{"formula": "gaseous YCl3(AsH3)⁻", "case": "doublet, anion of: (arsine)trichloroyttrium", "xc": "ωB97X-D3(BJ)", "shortest Y-Cl distance (center to ligand) [Å]": 2.519, "longest Y-Cl distance (center to ligand) [Å]": 2.532, "Y-As distance [Å]": 2.908, "smallest As-Y-Cl angle [degrees]": 81, "largest As-Y-Cl angle [degrees]": 155, "smallest Cl-Y-Cl angle [degrees]": 111}
{"formula": "gaseous YCl3(SMe2)", "case": "name: trichloro(dimethyl sulfide)yttrium", "xc": "ωB97X-D3(BJ)", "shortest Y-Cl distance (center to ligand) [Å]": 2.456, "longest Y-Cl distance (center to ligand) [Å]": 2.466, "Y-S distance [Å]": 2.736, "smallest Cl-Y-Cl angle [degrees]": 117, "largest Cl-Y-Cl angle [degrees]": 123, "smallest Cl-Y-S angle [degrees]": 94}
{"formula": "gaseous YCl3⁺", "case": "doublet, cation of: yttrium trichloride", "xc": "ωB97X-D3(BJ)", "shortest Y-Cl distance (center to ligand) [Å]": 2.345, "longest Y-Cl distance (center to ligand) [Å]": 2.497, "smallest Cl-Y-Cl angle [degrees]": 64, "largest Cl-Y-Cl angle [degrees]": 116}